| Crystal | Space group | Case | Theory | Remark | Result |
|---|---|---|---|---|---|
| gas-phase dissociative ionization e⁻ + MoCl(OMe) → Mo(OMe)⁺ + Cl + 2 e⁻ | - | - | CCSD(T)//ωB97X-D3(BJ) | not checked against measurements | thermodynamic threshold (T = 0 K) 11.42 eV |
| Ru(0001) with no preadsorbed species | - | band of the rock of CH3 bonded to three Ru (the lower in wavenumber of 2 such; one mode per cell) at the reacting site before the step Me* + H* → CH4 (earlier: CH4 dissociates at a bond to H), supercell cross-section 1.0 nm² | r2SCAN+rVV10 | not checked against measurements | IR band intensity per simulation cell (electric field along the surface normal) 0.1 km/mol |
| gas-phase dissociative electron attachment e⁻ + InMe(iBu) → In(iBu)⁻ + CH3 | - | - | B2GP-PLYP-D3(BJ)//ωB97X-D3(BJ) | not checked against measurements | thermodynamic threshold (T = 0 K) 0.85 eV |
| BF3_ads on iridium (111) | - | - | detailed balance with unit sticking on r2SCAN+rVV10//rev-vdW-DF2 | the same calculation in rev-vdW-DF2 missed its lab check on binding energies | common logarithm of the desorption rate coefficient k_des in s⁻¹ at 200 °C 11.6; common logarithm of the desorption rate coefficient k_des in s⁻¹ at 300 °C 12.0; common logarithm of the desorption rate coefficient k_des in s⁻¹ at 400 °C 12.2 |
| Ruddlesden–Popper (RP) compound Sr3Ti2O7 | - | (001) film clamped to the lattice of LaNiO3, space group Ccce, the ideal Ruddlesden-Popper cell's axes a ≤ b | LDA | not checked against measurements | unit cell parameter a 3.759 angstrom; unit-cell edge length b 3.759 angstrom; unit-cell edge length c 20.480 angstrom; V/Z 144.67 Å^3; mean metal–anion–metal bridging angle between octahedra 169.0 degrees |
| polar orthorhombic (Pca21) Hf0.5Zr0.5O2 with Bi on 18.8% of the cation sites and compensating vacancies on 4.69% of the O sites | - | stress-free, one quasi-random Hf13Zr13Bi6O61 cell | HSE06 | not checked against measurements | computed energy gap (counting any defect levels) 4.06 eV |
| amorphous InGaZnO4 generated with a cooling rate of 270 K/ps | - | Ga atom (bonded to 4 O; 2.80 Å from the defect) at interstitial H (charge -1; as a hydroxyl; nearest metals Ga at 2.5 Å, Ga at 2.6 Å, Zn at 2.6 Å, Ga at 2.8 Å and Zn at 2.9 Å) | r2SCAN | such values missed their lab check; a learned potential made the glass; it may ionize in a larger cell; metals trap two of the electrons, and in HSE06 such forms are almost never as stable as charge +1 | C_Q (e²qQ/h) of ⁷¹Ga -18.0 MHz; ηQ 0.68 |
| the reaction MoH* + H* → Mo* + H2* on Mo(321) | - | - | harmonic transition-state theory on rev-vdW-DF2 | this method missed its lab check on barriers; probably too high; no saddle, and the path may rise further | lg(kf/s⁻¹) at 200 °C, site-normalised, unit coverages 2.1; lg(kf/s⁻¹) at 300 °C, site-normalised, unit coverages 4.3; lg(kf/s⁻¹) at 400 °C, site-normalised, unit coverages 5.9; log10(k_rev/s⁻¹) at 300 °C, per site at unit coverages 12.9 |
| bare cubic TaN(100) | - | recoil ejection of N from the surface, kick along the outward normal to the N atom, which has 5 N-Ta bonds to the surface and is outermost, 0.77 nm² cell at 0 K | r2SCAN molecular dynamics | not checked against measurements; r2SCAN probably overstates the slab's magnetism | estimated outward kinetic energy Ek retained by the nitrogen atom after ejection by a recoil of 7.99 eV 0.25 eV; estimated outward kinetic energy Ek retained by the nitrogen atom after ejection by a recoil of 10.69 eV 3.05 eV |
| orthorhombic-phase Hf0.5Zr0.5O2 layer contacted on both sides by tungsten (001) | - | Hf atom (bonded to 6 O at 2.07 to 2.25 Å; 2.6 Å into the orthorhombic Hf0.5Zr0.5O2 from the electrode's outer plane that the polarization points towards) in a stack | LAK ΔSCF on r2SCAN geometries | atoms' shifts narrowly missed their lab check; one small model of the interface; a final state screened by an electron from the metal, up to 1 eV under the poorly screened one; the oxide's binding energies are probably too high | Hf 4f binding energy relative to gas-phase HfF4 (solid referenced to the Fermi level, gas to the vacuum level) -8.84 eV |
| Si substituting for Mo in amorphous MoN | - | averaged over the different sites | r2SCAN | not checked against measurements; a learned potential made the glass; some hops don't start from their lowest state; sites were chosen for an easy hop of the host's atom | energy barrier for hopping into an adjacent Mo vacancy 0.91 eV |
| amorphous oxide of In and Zn in the atomic ratio 1:2 | - | O atom (bonded to 2 In and 2 Zn at 2.07 to 2.17 Å), defect-free, melt-quenched sample 1 | HSE06 on r2SCAN geometries | such values missed their lab check; a learned potential made the glass | ¹⁷O C_Q 1.87 MHz |
| amorphous oxide of In and Zn in the atomic ratio 1:1 | - | O atom (bonded to 2 In and 2 Zn; 2.87 Å from the defect) at an O vacancy holding one H (charge -1; as H on metal; the missing O was bonded to 2 In and 1 Zn; nearest metals In at 1.9 Å, Zn at 2.1 Å, In at 2.2 Å, In at 3.2 Å and Zn at 3.6 Å) | LAK on r2SCAN geometries | such values missed their lab check; a learned potential made the glass; the structure isn't a minimum in HSE06; it may ionize in a larger cell; metals trap two of the electrons, and in HSE06 such forms are almost never as stable as charge +1 | ¹⁷O C_Q 1.28 MHz |
| cubic ceric oxide | - | substitutional H on the O site (H_O) | r2SCAN with HSE06 band edges | a charge may not be stable; a further charge may be stable; this method missed its lab check | q_max (stable charge states) 3 e; lowest stable net charge 1 e |
| amorphous SiO2 with 4.1 OH per nm² | - | bis(2,4-dimethylpentadienyl)ruthenium adsorbed, 1.45 nm² cell, gas at 10 Pa | transition-state theory on HSE06-D3(BJ)//r2SCAN+rVV10 | not checked against measurements; one patch of a glass that a learned potential made; the slab has a lower form | log10 of the equilibrium fractional coverage by the intact molecule at 250 °C, ignoring reactions -1.9 |
| TiO2:In,Ta (rutile, 4 In_Ti + 4 Ta_Ti in 8 f.u.) | - | most stable configuration found, fully relaxed, P-421m symmetry, ideal rutile axes, a ≤ b | LDA | not checked against measurements | unit cell parameter a 4.750 angstrom; unit-cell edge length b 4.750 angstrom; unit-cell edge length c 3.193 angstrom; V/Z 36.02 Å^3 |
| P42/nmc tetragonal HfO2, Sc on 6.25% of cation sites, compensating O vacancies on 1.56% of O sites | - | on a (111) polar-phase template at +3% epitaxial strain, in its own energetically favored orientation, one Hf30Sc2O63 quasirandom configuration | r2SCAN+rVV10 | not checked against measurements; the tetragonal cell is distorted, and is tetragonal only on average | computed energy gap (counting any defect levels) 4.40 eV |
| Si atom adsorbed on the W(110) surface | - | - | rev-vdW-DF2 | this method missed its lab check | reaction energy of formation from gaseous SiH4 and gaseous H2 -1.29 eV |
| gas-phase dissociative electron attachment e⁻ + ZnCpMe → ZnCp⁻ + CH3 | - | - | r2SCAN-D4//ωB97X-D3(BJ) | not checked against measurements | thermodynamic threshold (T = 0 K) 1.13 eV |
| biaxially strained (+1.5%) clean Ge(001)-(2×1) | - | reaction SiH2Cl2(g) → SiHCl2* + H* (dissociative adsorption) at the two atoms of one dimer (bare Ge and bare Ge), periodic surface cell, 2.64 nm² | HSE06-D3(BJ)//r2SCAN+rVV10 | not checked against measurements | adsorption energy of the reactant before it reacts (negative values mean binding) -0.62 eV; reaction energy from separated reactants to product -1.80 eV |
| copper (Cu) | - | substitutional Pt dopant next to the vacancy (Pt_Cu–V_Cu), at the energy minimum of the migration path | PBEsol | this method missed its lab check | algebraically smallest eigenvalue of Pij, the elastic dipole tensor (positive if the crystal expands) -0.4 eV; median of the three elastic dipole tensor eigenvalues (positive when the crystal tends to expand) 0.4 eV; highest principal component of the elastic dipole tensor, P_max (positive for expansion of the host) 0.7 eV |
| freestanding (001)-oriented tetragonal HfO2 (P42/nmc) thin film with a thickness of 6 cation layers | - | indexing cell 3.6 Å × 3.6 Å × 5.2 Å, O-to-NH substitution density of 2 per 25 Å² per side | r2SCAN+rVV10 | not checked against measurements; it may have no barrier to the lower form; only metastable | mean cation Bader charge QB in cation layer 1 from the surface, averaged over the upper and lower faces 2.52 e; mean cation Bader charge QB in cation layer 2 from the surface, averaged over the upper and lower faces 2.66 e; mean cation Bader charge QB in cation layer 3 from the surface, averaged over the upper and lower faces 2.67 e |
| α-Al2O3 | R-3c | La on Al's site, neutral, La relaxed off the site, 1e20 defects/cm³, 300 K, relaxation-time approximation | r2SCAN + T-matrix and Boltzmann transport | this method missed its lab check; may not be converged in the phonon mesh | frequency below which phonons contribute 50% of κL 5.0 THz; phonon mean free path at 50% cumulative thermal conductivity 34 nm |
| gaseous SnH3(OMe)⁻ | - | doublet, anion of: trihydrido(methoxo)tin | ωB97X-D3(BJ) | the ion is at best metastable | θ_max(H–Sn–O) 166 degrees |